Simulation summary

Mo (Im-3m), free-standing 0.18 nm thick (111) film, 2 atomic layers by PBEsol on rescaled r2SCAN geometries => maximum magnetic moment per atomic site 1.88 μB, minimum atomic magnetic moment m_min (negative when opposite to the largest moment) -1.88 μB, net magnetic moment per 2-atom cell (sum of atomic moments) 0.00 μB
cubic Rh (Fm-3m), freestanding 0.98-nm-diameter nanowire oriented along the [100] direction, 21 atoms per unit cell by DFT (r2SCAN) (remark: magnetic here, unlike the bulk, perhaps spuriously; functionals differ widely on its moments) => maximum magnetic moment per atomic site 0.85 μB, minimum atomic magnetic moment m_min (negative when opposite to the largest moment) -0.85 μB, net magnetic moment per 21-atom cell (sum of atomic moments) 0.00 μB
cubic ZrN (Fm-3m), freestanding 0.43-nm-diameter nanowire oriented along the [110] direction, wire stoichiometry Zr2N2, 4 atoms in the 1D unit cell by RPBE on rescaled r2SCAN geometries => maximum magnetic moment per atomic site 0.32 μB, minimum atomic magnetic moment m_min (negative when opposite to the largest moment) -0.02 μB, net magnetic moment per 4-atom cell (sum of atomic moments) 0.60 μB
hexagonal Ru (P63/mmc), freestanding 0.7 nm thick membrane with (10-10) surface orientation, made, 6-layer slab, Ru-terminated on both sides with an as-cut outer interlayer spacing of 0.78 Å, ordered Cl adlayer on the top surface at 8.7 atoms/nm² by DFT (r2SCAN) (remark: magnetic here, unlike the bulk, perhaps spuriously; functionals differ widely on its moments) => maximum magnetic moment per atomic site 0.45 μB, minimum atomic magnetic moment m_min (negative when opposite to the largest moment) 0.01 μB, net magnetic moment per 7-atom cell (sum of atomic moments) 0.78 μB
cubic Mo3Al (Pm-3n), freestanding 0.42-nm-diameter nanowire oriented along the [111] direction, wire stoichiometry Al2Mo6, 8 atoms in the 1D unit cell by PBEsol on rescaled r2SCAN geometries (remark: partly reconstructed from the ideal cut; functionals differ widely on its moments; its moments gain little, and may vanish with more k-points) => maximum magnetic moment per atomic site 0.10 μB, minimum atomic magnetic moment m_min (negative when opposite to the largest moment) -0.03 μB, net magnetic moment per 8-atom cell (sum of atomic moments) 0.05 μB
cubic IrAl (Pm-3m), freestanding 0.49-nm-diameter nanowire oriented along the [110] direction, wire stoichiometry Al3Ir3, 6 atoms in the 1D unit cell by DFT (r2SCAN) (remark: magnetic here, unlike the bulk, perhaps spuriously; functionals differ widely on its moments; its moments gain little, and may vanish with more k-points) => maximum magnetic moment per atomic site 0.10 μB, minimum atomic magnetic moment m_min (negative when opposite to the largest moment) -0.02 μB, net magnetic moment per 6-atom cell (sum of atomic moments) 0.12 μB
cubic CoSi2 (Fm-3m), freestanding 0.46-nm-diameter nanowire oriented along the [110] direction, wire stoichiometry Co2Si3, 5 atoms in the 1D unit cell by DFT (r2SCAN) (remark: magnetic here, unlike the bulk, perhaps spuriously; functionals differ widely on its moments; a lower magnetic state may have been missed) => maximum magnetic moment per atomic site 1.16 μB, minimum atomic magnetic moment m_min (negative when opposite to the largest moment) -0.77 μB, net magnetic moment per 5-atom cell (sum of atomic moments) 0.32 μB
cubic RuAl (Pm-3m), freestanding 2.95 nm thick membrane with (110) surface orientation, made, 14 atomic layers thick, top surface covered by an ordered nitrogen overlayer at 7.9 atoms nm⁻² by DFT (r2SCAN) (remark: magnetic here, unlike the bulk, perhaps spuriously; functionals differ widely on its moments) => maximum magnetic moment per atomic site 0.34 μB, minimum atomic magnetic moment m_min (negative when opposite to the largest moment) -0.02 μB, net magnetic moment per 29-atom cell (sum of atomic moments) 0.37 μB
cubic NiAl (Pm-3m), freestanding 0.79-nm-diameter nanowire oriented along the [100] direction, wire stoichiometry Al6Ni6, 12 atoms in the 1D unit cell by RPBE on rescaled r2SCAN geometries (remark: functionals differ widely on its moments; its moments gain little, and may vanish with more k-points) => maximum magnetic moment per atomic site 0.00 μB
Co (P63/mmc), cleavage through a sheet of Y on Co sites in the (0001) plane, 4.78 Y per nm² or 1 per 4 primitive cells of the plane, neutral cell, cut between atomic planes 1.98 Å apart by DFT-PBEsol => largest magnetic moment on any atom after rigid separation by 0.25 Å 1.69 μB, largest magnetic moment on any atom after rigid separation by 0.45 Å 1.74 μB, largest magnetic moment on any atom after rigid separation by 0.57 Å 1.76 μB, largest magnetic moment on any atom after rigid separation by 0.65 Å 1.78 μB, largest magnetic moment on any atom after rigid separation by 0.9 Å 1.80 μB, largest magnetic moment on any atom after rigid separation by 1.4 Å 1.82 μB
cubic Nb (Im-3m), freestanding 0.57-nm-diameter nanowire oriented along the [111] direction, 4 atoms per unit cell by RPBE on rescaled r2SCAN geometries => maximum magnetic moment per atomic site 0.20 μB, minimum atomic magnetic moment m_min (negative when opposite to the largest moment) 0.06 μB, net magnetic moment per 4-atom cell (sum of atomic moments) 0.52 μB
TaAs (I41md), free-standing 1.8 nm thick (112) film, 16 atomic layers, unlike faces with the top one Ta-terminated by DFT (r2SCAN) (remark: magnetic here, unlike the bulk, perhaps spuriously; functionals differ widely on its moments) => maximum magnetic moment per atomic site 0.57 μB, minimum atomic magnetic moment m_min (negative when opposite to the largest moment) -0.02 μB, net magnetic moment per 32-atom cell (sum of atomic moments) 2.30 μB
cubic TiN (Fm-3m), freestanding 1.1 nm thick membrane with (111) surface orientation, made, atomic layers: 9, termination: Ti on both faces by PBEsol on rescaled r2SCAN geometries => maximum magnetic moment per atomic site 0.40 μB, minimum atomic magnetic moment m_min (negative when opposite to the largest moment) -0.06 μB, net magnetic moment per 9-atom cell (sum of atomic moments) 0.72 μB
cubic Ta (Im-3m), freestanding 1.24-nm-diameter nanowire oriented along the [111] direction, 19 atoms per unit cell by PBEsol on rescaled r2SCAN geometries (remark: functionals differ widely on its moments) => maximum magnetic moment per atomic site 0.00 μB
cubic Cu (Fm-3m), freestanding 1.24 nm thick membrane with (111) surface orientation, made, 6 atomic layers thick, top surface covered by an ordered oxygen overlayer at 9 atoms nm⁻² by PBEsol on rescaled r2SCAN geometries (remark: functionals differ widely on its moments) => maximum magnetic moment per atomic site 0.00 μB
TaN (P-6m2), free-standing 1.17 nm thick (11-20) film, 8 atomic layers by PBEsol on rescaled r2SCAN geometries (remark: functionals differ widely on its moments) => maximum magnetic moment per atomic site 0.17 μB, minimum atomic magnetic moment m_min (negative when opposite to the largest moment) 0.00 μB, net magnetic moment per 16-atom cell (sum of atomic moments) 0.38 μB
hexagonal WC (P-6m2), freestanding 1.06-nm-diameter nanowire oriented along the [0001] direction, wire stoichiometry W12C12, 24 atoms in the 1D unit cell by RPBE on rescaled r2SCAN geometries (remark: functionals differ widely on its moments) => maximum magnetic moment per atomic site 0.09 μB, minimum atomic magnetic moment m_min (negative when opposite to the largest moment) -0.09 μB, net magnetic moment per 24-atom cell (sum of atomic moments) 0.00 μB
CoSi (P213), free-standing 0.59 nm diameter [111] nanowire, 20 atoms per repeat, as Co10Si10 by DFT (r2SCAN) (remark: a lower magnetic state may have been missed; magnetic here, unlike the bulk, perhaps spuriously) => maximum magnetic moment per atomic site 1.45 μB, minimum atomic magnetic moment m_min (negative when opposite to the largest moment) -0.04 μB, net magnetic moment per 20-atom cell (sum of atomic moments) 12.16 μB
cubic Fe (Im-3m), (110) cleavage through a layer of substitutional Sn on Fe sites, Γ_Sn = 4.55 nm⁻² (1 per 4 primitive 2D cells), cell charge q = 0, cleaved between atomic planes spaced by 1.97 Å by DFT-PBEsol => largest magnetic moment on any atom after rigid separation by 2.2 Å 2.54 μB, largest magnetic moment on any atom after complete rigid separation 2.54 μB
cubic Ir (Fm-3m), freestanding 0.22 nm thick membrane with (111) surface orientation, made, 1-atom-thick layer by RPBE on rescaled r2SCAN geometries (remark: the relaxation wasn't fully converged) => maximum magnetic moment per atomic site 1.21 μB, net magnetic moment per 1-atom cell (sum of atomic moments) 1.21 μB
hexagonal Os (P63/mmc), freestanding 1.23-nm-diameter nanowire oriented along the [2-1-10] direction, 23 atoms per unit cell by PBEsol on rescaled r2SCAN geometries (remark: functionals differ widely on its moments; its moments gain little, and may vanish with more k-points) => maximum magnetic moment per atomic site 0.00 μB
CoAl (Pm-3m), free-standing 0.2 nm thick (110) film, 1 atomic layer by DFT-PBEsol => maximum magnetic moment per atomic site 1.17 μB, minimum atomic magnetic moment m_min (negative when opposite to the largest moment) -0.04 μB, net magnetic moment per 2-atom cell (sum of atomic moments) 1.13 μB
cubic Al (Fm-3m), (111) cleavage through a layer of substitutional V on Al sites, Γ_V = 3.63 nm⁻² (1 per 4 primitive 2D cells), cell charge q = 0, cleaved between atomic planes spaced by 2.30 Å by DFT (r2SCAN) => largest magnetic moment on any atom after rigid separation by 2.2 Å 1.91 μB, largest magnetic moment on any atom after complete rigid separation 1.91 μB
tetragonal WSi2 (I4/mmm), freestanding 0.48-nm-diameter nanowire oriented along the [110] direction, wire stoichiometry W2Si4, 6 atoms in the 1D unit cell by DFT (r2SCAN) (remark: partly reconstructed from the ideal cut; magnetic here, unlike the bulk, perhaps spuriously; another spin state competes) => maximum magnetic moment per atomic site 0.07 μB, minimum atomic magnetic moment m_min (negative when opposite to the largest moment) -0.02 μB, net magnetic moment per 6-atom cell (sum of atomic moments) 0.06 μB